[harmonic transition-state theory on RPBE//rev-vdW-DF2] the reaction AlF* → Al* + F* on Al-terminated γ-TiAl(110) (remark: the saddle has no imaginary mode on a rigid slab; may include the slab's own magnetism): log10 of the forward rate constant in s⁻¹ at 200 °C = 2.8, log10 of the forward rate constant in s⁻¹ at 300 °C = 4.6, log10 of the forward rate constant in s⁻¹ at 400 °C = 5.7, log10 of the reverse reaction rate per site in s⁻¹ at unit coverages and 300 °C = 13.1, base-10 logarithm of the reactive sticking coefficient at 300 °C = 0.0
[harmonic transition-state theory on RPBE//rev-vdW-DF2] CH₂CHCH₂* + O* -> CH₂CCH₂* + OH* on Mo (111): log10 of the forward rate coefficient in s⁻¹ per surface site at 200 °C, for unit coverages of the reactants = 1.4, log10 of the forward rate coefficient in s⁻¹ per surface site at 300 °C, for unit coverages of the reactants = 3.3, log10 of the forward rate coefficient in s⁻¹ per surface site at 400 °C, for unit coverages of the reactants = 4.8, log10 of the reverse reaction rate per site in s⁻¹ at unit coverages and 300 °C = 6.2
[harmonic transition-state theory on r²SCAN+rVV10//rev-vdW-DF2] formation of CH₂CN* and CH₂* from CH₂C(CH₂)N* on the Ni/Si-terminated (111) facet of NiSi already carrying 13.0 Si adatoms per nm², in-plane cell area 1.16 nm² (remark: the same calculation in rev-vdW-DF2 missed its lab check on clean surfaces' barriers; the surface itself rearranges): log10 of the forward rate constant in s⁻¹ at 200 °C = -14.8, log10 of the forward rate constant in s⁻¹ at 300 °C = -9.9, log10 of the forward rate constant in s⁻¹ at 400 °C = -6.5, log10 of the reverse reaction rate per site in s⁻¹ at unit coverages and 300 °C = -9.8
[harmonic transition-state theory on rev-vdW-DF2] RuCl₄* + B* -> RuCl₃* + BCl* on Ru (0001) (remark: this method missed its lab check on barriers; the saddle is only one stage's, and another may be higher; DFT didn't follow the whole path): log10 of the forward rate coefficient in s⁻¹ per surface site at 200 °C, for unit coverages of the reactants = 5.9, log10 of the forward rate coefficient in s⁻¹ per surface site at 300 °C, for unit coverages of the reactants = 7.1, log10 of the forward rate coefficient in s⁻¹ per surface site at 400 °C, for unit coverages of the reactants = 7.9, log10 of the reverse reaction rate per site in s⁻¹ at unit coverages and 300 °C = 7.6